| Formula | Space group | System | Method | Remark | κL along a [W m⁻¹ K⁻¹] | b-direction phonon thermal conductivity kph [W m⁻¹ K⁻¹] | Lattice thermal conductivity κl in the c direction [W m⁻¹ K⁻¹] |
|---|---|---|---|---|---|---|---|
| MnAlIrO₆ | #163 | at T = 600 K | r2SCAN+U | metallic, and in good metals electrons carry most of the heat; the lattice part leaves out scattering by electrons, so may be too high | 4.8 | 4.8 | 3.7 |